compound  space group  case  experimental value  method  remark  result
CoAgSn6  R-3  -  -  rev-vdW-DF2  doubtful: it includes the strain energy of another functional's geometry  formation energy 0.0 eV per atom
Ru4Co4Si3Ge  Pm  -  -  PBEsol  -  formation energy -0.4 eV per atom
Cs3Rb2CuSbAs  R3m  -  -  PET-OMat-S (machine-learned potential)  -  formation energy -0.3 eV per atom
Nb  Im-3m  -0.8% biaxial strain in the (110) plane  unstrained Nb (Im-3m): refractive index = 2.83 (at 632.8 nm)  r2SCAN  -  reflectance at 589 nm 54.19 %; extinction coefficient at 589 nm 3.187; refractive index at 193 nm 0.813; extinction coefficient at 193 nm 3.026